rocksalt PbS | HSEsol | calculated minimum direct band gap: 0.60 eV; vs experimental value: smallest direct gap = 0.41 eV (rocksalt, 300 K, direct)